Simulation summary

* trigonal titanium tantalum aluminum carbide Ti<sub>5</sub>TaAl<sub>2</sub>C<sub>4</sub> (space group P-3m1), neutral C vacancy (VC) (next to 6 Ti), 48-atom cell, from the pure elements: r2SCAN+SOC E<sub>f</sub> 2.7 eV
* Sc2Te3 (space group C2/m), neutral Te interstitial, 30-atom cell, Te-rich: HSE (remark: doubtful: it includes the strain energy of another functional's geometry) E<sub>f</sub> 1.8 eV
* tetragonal zinc aluminum selenide ZnAl<sub>2</sub>Se<sub>4</sub> (space group P-42m), neutral interstitial Se (Se<sub>i</sub>), 56-atom cell, from the pure elements: DFT-LDA (remark: doubtful: it includes the strain energy of another functional's geometry) E<sub>f</sub> 1.7 eV
* hexagonal Zr-Nb-Sn compound Zr<sub>3</sub>Nb<sub>2</sub>Sn<sub>3</sub> (space group P6<sub>3</sub>/mcm), neutral Nb vacancy (VNb), 32-atom cell, from the pure elements: r²SCAN E<sub>f</sub> 1.7 eV
* trigonal SnHfS<sub>2</sub>Te<sub>2</sub> (space group P3m1), neutral Sn-on-Hf antisite (SnHf), 24-atom cell, from the pure elements: r2SCAN+D3(BJ) E<sub>f</sub> 3.6 eV
* monoclinic ordered Hg<sub>0.375</sub>Zn<sub>0.625</sub>S (space group Pm), neutral Hg vacancy (VHg) (site 1 of 3), 32-atom cell, from the pure elements: r2SCAN+D3(BJ) (remark: doubtful: it includes the strain energy of another functional's geometry) E<sub>f</sub> 2.9 eV
* HfIr6Si4 (space group P-6m2), neutral Si vacancy (6-fold site), 33-atom cell, from the pure elements: optPBE-vdW (remark: doubtful: it includes the strain energy of another functional's geometry) E<sub>f</sub> 2.4 eV
* Ba3Cu3Si2 (space group R-3m), neutral Ba vacancy (14-fold site), 32-atom cell, from the pure elements: r²SCAN E<sub>f</sub> 0.3 eV